Simulation summary

## amorphous InGaZnO4, Ga atom (bonded to 4 O and 1 H; to 4 O without the defect; 1.68 Å from the defect) at an O vacancy holding two H (charge 0; as two H on metals; the missing O was bonded to 2 Ga and 1 Zn; nearest metals Ga at 1.9 Å, Zn at 2.1 Å, Ga at 2.5 Å, Ga at 3.1 Å and Zn at 3.4 Å)
DFT (r2SCAN) results
remark: such values missed their lab check; a learned potential made the glass
quadrupole coupling C_Q of ⁷¹Ga: 15.1 MHz
field-gradient asymmetry η: 0.57

## amorphous Ga2O3, Ga atom (bonded to 5 O at 1.88 to 2.01 Å) (the 3rd highest in coupling of 3 such), pristine, quenched model 3
LAK on r2SCAN geometries results
remark: such values missed their lab check; a learned potential made the glass
quadrupole coupling C_Q of ⁷¹Ga: -12.7 MHz